First-principles data

regular network Al-O bond near the interface of a-SiO₂ with an a-Al₂O₃ overlayer, 0.6 Å into the amorphous Al2O3 from interface 1, total charge 0, reaction: among the atoms of Al-O + HF, a step that breaks Al-O, Al-O, Al-F and O-H and forms Al-F, Al-F, O-H and O-H | HISS (remark: one path at one site in one model; not checked against measurements) | reaction energy 0.35 eV
missing O atom near the interface of La-doped HfO₂/SiO₂ on an Si(001) substrate, 1.8 Å into the amorphous HfO2 from interface 2, the first interface of SiO2 with HfO2, total charge 0, reaction: among the atoms of the O vacancy + H2, a step that breaks La-H, Hf-H and Hf-H and forms La-H, Hf-H and Hf-H | r²SCAN+rVV10 (remark: one path at one site in one model; not checked against measurements) | reaction energy 0.00 eV
near-interface Si dangling bond with three N back-bonds at Si₃N₄ on both polar faces of Al₀.₂₅Ga₀.₇₅N, 5.1 Å into the amorphous Si3N4 from interface 2, the N face, (000-1), of Al0.25Ga0.75N against Si3N4, total charge 0, reaction: among the atoms of Si-H + NH3, a step that breaks Si-H, Si-H and N-H and forms Si-H, Si-H and H-N | RPBE (remark: one path at one site in one model; not checked against measurements) | reaction energy 0.00 eV
a Ge dangling bond (backed by two Ge and one O) near the interface of HfO2 on Ge(001), 0.4 Å into the Ge from interface 2, the lower (001) face of Ge against HfO2, total charge 0, reaction: Ge• + H2O → Ge-OH + H | HISS (remark: one path at one site in one model; the start was held apart, and is no minimum; the released atom ends up bonded, not free; may include a change elsewhere in the stack; the path dips below its start; not checked against measurements) | reaction energy 0.42 eV
dangling bond on a Ga atom back-bonded to two As and one O, near the interface between Al₂O₃ and In₀.₅Ga₀.₅As(001) terminated by cations, 0.5 Å into the In0.5Ga0.5As from interface 2, the lower cation-terminated (001) face of In0.5Ga0.5As against Al2O3, total charge 0, reaction: among the atoms of Ga-H + H′2, a step that breaks In-H and H-H and forms Ga-H, In-O and H-H | r²SCAN+rVV10 (remark: one path at one site in one model; the reactants have a lower arrangement; not checked against measurements) | reaction energy -0.48 eV
an O vacancy near the interface of nitrided SiO2 on the polar faces of 4H-SiC, 5.6 Å into the amorphous SiO2 from interface 1, the Si face, (0001), of 4H-SiC against nitrided SiO2, total charge 0, reaction: Si-Si + HF → Si-F + H-Si | HISS (remark: one path at one site in one model; an end point may not be fully relaxed; may include a change elsewhere in the stack; not checked against measurements) | reaction energy -2.79 eV
As–As bonded As dangling bond with two further Ga back-bonds, close to the Al2O3-on-As-terminated GaAs(001) interface, 1.6 Å into the GaAs from interface 2, the lower As-terminated (001) face of GaAs against Al2O3, total charge 0, reaction: among the atoms of As-H + HF, a step that breaks As-H, As-H, Ga-As and Al-F and forms As-As, As-H, Ga-H, Al-F, O-Al and Al-F | DFT-HSE06 (remark: one path at one site in one model; an end point may not be fully relaxed; not checked against measurements) | reaction energy 0.53 eV
normal Si-O bond in the near-interface region of the Si₄O₅N₂/Si(001) stack, 1.4 Å into the amorphous Si4O5N2 from interface 1, total charge 0, reaction: among the atoms of Si-O + H2O, a step that breaks O-H and forms Si-O and O-H | DFT-r2SCAN (remark: one path at one site in one model; not checked against measurements) | reaction energy 0.91 eV
O-vacancy defect near the interface between SiO₂ and Si(001), 5.9 Å into the amorphous SiO2 from interface 1, total charge 0, reaction: Si-Si + a free H atom → Si• + H-Si, or a bridge of H | RPBE (remark: one path at one site in one model; not checked against measurements) | reaction energy -0.81 eV
near-interface Ga dangling bond with three N back-bonds at SiO₂ on both polar faces of GaN, 0.7 Å into the GaN from interface 1, the Ga face, (0001), of GaN against SiO2, total charge 0, reaction: Ga• + HCl → Ga-Cl + H | RPBE (remark: one path at one site in one model; the released atom ends up bonded, not free; an end point may not be fully relaxed; the path dips below its start; not checked against measurements) | reaction energy 0.71 eV
an O vacancy near the interface of SiO2 on the polar faces of Al0.25Ga0.75N, 1.1 Å into the amorphous SiO2 from interface 2, the N face, (000-1), of Al0.25Ga0.75N against SiO2, total charge 0, reaction: Si-Si + H2O → Si-OH + H-Si | DFT-r2SCAN (remark: one path at one site in one model; the bonds that change differ from those named; an end point may not be fully relaxed; the path dips below its end; the reactants have a lower arrangement; not checked against measurements) | reaction energy 0.09 eV
regular O atom near the interface of SiO2 on Si0.75Ge0.25(001) strained to Si, 0.3 Å into the Si0.75Ge0.25 from interface 1, total charge +1, reaction: H in a bond of the channel → H on the interface's O | HISS (remark: one path at one site in one model; not checked against measurements) | reaction energy 0.21 eV